Computed values

When NiCo8Rh15S32 (space group C2/m) is calculated with HSE, the enthalpy of formation is -0.78 eV/atom.
When a (101̄1)-oriented surface of hexagonal Zr₃Ti₂Si₃ (space group P6₃/mcm) is calculated with r²SCAN, the surface energy γ is 2.18 J/m^2.
We ran r2SCAN+rVV10 on monoclinic C₄P₂F₁₂ (space group P2₁/c) and found that its net magnetic moment μ is 0.00 μB/atom.
When zirconium on the vanadium site in t-LaVO₄ is calculated with r2SCAN, against HSE06's band edges, the donor ionization energy ΔED from the conduction band edge is 3.36 eV, the acceptor charge transition level referenced to the VBM is 1.22 eV, the distance of the deepest charge transition level from the closer band edge is 1.22 eV, the defect PL peak position is 2.40 eV and the classical capture barrier is 1.45 eV.
We ran r2SCAN+rVV10 on cubic Si₇C (space group P4̄3m) and found that its enthalpy of formation is 0.18 eV/atom.
When tetragonal Zr₃SiO₈ (space group I4̄2m) is calculated with r2SCAN+rVV10, the mean atomic volume is 10.7 Å³ per atom.
When the (30-32) surface of DyRhBi (space group P-62m) is calculated with r²SCAN, the surface energy γ is 0.87 J/m^2.
When a neutral Ag vacancy in Ag2BeGeS4 (space group I-4) (Ag-rich) is calculated with r²SCAN, the E_f is 1.06 eV.